Ru(CO)4(a) → Ru(CO)3(a) + CO(a) on hydrogen-precovered ruthenium (0001) at 3.9 H nm⁻², in-plane cell area 1.02 nm² | RPBE//rev-vdW-DF2 (remark: the search may have missed a lower arrangement of the layer; an earlier saddle may be higher; the top lies below the separated reactants or products) | energy of the transition state relative to the gas-phase reactant -2.08 eV
Si2H6(ads) → SiH3SiH2(ads) + H(ads) on Mo(110) at an O precoverage of 10.7 nm⁻², in-plane cell area 1.12 nm² | rev-vdW-DF2 (remark: this method missed its lab check on clean surfaces' barriers; the layer has a lower arrangement that the search missed; the barrier may be too low, as DFT didn't follow the whole path; any barrier to entering the layer is left out) | energy of the transition state relative to the gas-phase reactant -0.62 eV
*C2H6 → *C2H5 + *H over Ir(111) | RPBE//rev-vdW-DF2 | energy of the transition state relative to the gas-phase reactant 1.02 eV